CaSrSTe [R3m] by rSCAN -> ΔE<sub>f</sub> -2.1 eV/atom
Po<sub>3</sub>Se<sub>2</sub>S<sub>4</sub> [P1] by DFT (LDA) (remark: doubtful: it relaxed to a cell whose proportions differ from the given one's by over 8%) -> ΔE<sub>f</sub> -0.1 eV/atom
SrMgCuSi2 [I-4m2] by PET-OMat-S (machine-learned potential) -> ΔE<sub>f</sub> -0.3 eV/atom
NaCl<sub>2</sub> [I4/mmm] by DFT-PBEsol -> ΔE<sub>f</sub> -1.2 eV/atom
CuGa2AsSe2 [I-4m2] by DFT (LDA) -> ΔE<sub>f</sub> -0.4 eV/atom
AlVC<sub>2</sub> [P3m1] by DFT-HSE06 (remark: doubtful: it relaxed to a cell whose proportions differ from the given one's by over 8%) -> ΔE<sub>f</sub> 0.0 eV/atom
Au<sub>4</sub>CaSr<sub>3</sub>As<sub>4</sub> [C2/m] by DFT-r2SCAN -> ΔE<sub>f</sub> -1.0 eV/atom
GaInPAs [Pmm2] by DFT-PBEsol -> ΔE<sub>f</sub> -0.3 eV/atom
SnZn<sub>2</sub>Te<sub>3</sub>Se [Cm] by DFT-HSE06 -> ΔE<sub>f</sub> -0.5 eV/atom
ordered Cd<sub>0.625</sub>Hg<sub>0.375</sub>S [P3m1] by vdW-DF3-opt2 (remark: doubtful: it includes the strain energy of another functional's geometry) -> ΔE<sub>f</sub> -0.5 eV/atom
Bi<sub>3</sub>Sn<sub>2</sub>Au<sub>6</sub>Sb [Amm2] by MACE-MPA-0 (machine-learned potential) -> ΔE<sub>f</sub> -0.1 eV/atom
AgAu<sub>3</sub> [Pmm2] by MS-PBEl -> ΔE<sub>f</sub> 0.0 eV/atom
MgAg2Cu [I4/mmm] by r2SCAN+SOC -> ΔE<sub>f</sub> -0.1 eV/atom
VRb<sub>3</sub>Se<sub>4</sub> [I-43m] by DFT-PBEsol -> ΔE<sub>f</sub> -1.0 eV/atom
CdBe<sub>5</sub>Te<sub>6</sub> [P31m] by rMS-RPBEl -> ΔE<sub>f</sub> -0.4 eV/atom
LaY3Fe4C4 [I4mm] by DFT-HSE06 -> ΔE<sub>f</sub> 0.2 eV/atom
ordered Mg<sub>0.2</sub>Zn<sub>0.8</sub>Se [I-4m2] by DFT-HSE06 -> ΔE<sub>f</sub> -1.0 eV/atom
InZnZrHf [I4/mmm] by PET-OMAD-S (machine-learned potential) -> ΔE<sub>f</sub> -0.3 eV/atom
Au<sub>3</sub>Nb [Pmmn] by AM05 (remark: doubtful: it includes the strain energy of another functional's geometry) -> ΔE<sub>f</sub> -0.1 eV/atom
Co<sub>4</sub>La<sub>2</sub>SbAs<sub>3</sub> [Amm2] by DFT-r2SCAN -> ΔE<sub>f</sub> -0.7 eV/atom
RuNiLaGe<sub>2</sub> [I-4m2] by TM -> ΔE<sub>f</sub> -0.7 eV/atom
Zn<sub>3</sub>Cd<sub>2</sub>S<sub>4</sub>Te [R3m] by DFT-PBEsol -> ΔE<sub>f</sub> -0.6 eV/atom
Zr3Ru6SnGe2 [Immm] by PET-OMat-S (machine-learned potential) -> ΔE<sub>f</sub> -0.6 eV/atom
Mo<sub>2</sub>VZr<sub>2</sub> [R-3m] by DFT-r2SCAN -> ΔE<sub>f</sub> 0.1 eV/atom
LuCaSe<sub>2</sub> [R-3m] by rVV10 -> ΔE<sub>f</sub> -1.8 eV/atom
GaAlMgO<sub>4</sub> [Imma] by DFT (LDA) (remark: doubtful: it includes the strain energy of another functional's geometry) -> ΔE<sub>f</sub> -3.0 eV/atom
In<sub>3</sub>BN<sub>2</sub>P<sub>2</sub> [P-4m2] by DFT-PBEsol -> ΔE<sub>f</sub> 0.0 eV/atom
Zn<sub>2</sub>CuBa [R3m] by r2SCAN+SOC -> ΔE<sub>f</sub> -0.2 eV/atom
CsScS2O8 [P-3m1] by DFT (LDA) -> ΔE<sub>f</sub> -2.4 eV/atom; vs measured: CsScS2O8 (trigonal, anhydrous alum type, P321): formation enthalpy = -619.4 kcal/mol (298 K, solution calorimetry)
ordered RhCd<sub>0.5</sub>Mg<sub>1.5</sub> [Cmmm] by DFT (LDA) -> ΔE<sub>f</sub> -0.4 eV/atom
Ga7P2Bi3Sb2 [R3m] by PET-MAD-S 1.6 (machine-learned potential) -> ΔE<sub>f</sub> -0.1 eV/atom
GeSb<sub>4</sub>Se<sub>7</sub> [P-3m1] by TPSS (remark: doubtful: it includes the strain energy of another functional's geometry) -> ΔE<sub>f</sub> -0.3 eV/atom